DFT results

[DFT (PBE)] (11-20) Mg2CdZnO4 surface (space group R3m, No. 160), t_film = 4.7 Å: surface energy = 1.32 J/m²
[r2SCAN meta-GGA] (1 1 0) ZnSe surface, t_film = 6.0 Å: surface energy = 0.46 J/m²; vs observed: surface energy = 0.6 J/m² ((110) face, fracture energy, fracture experiments)
[DFT (PBE)] (1 0 0) WGeSi surface (space group I4mm, No. 107), t_film = 8.2 Å: surface energy = 2.20 J/m²
[DFT-LDA] (10-10) ordered Zr0.5Ti0.5N surface (space group R-3m, No. 166), t_film = 5.4 Å (remark: doubtful: it includes the strain energy of another functional's geometry): surface energy = 3.19 J/m²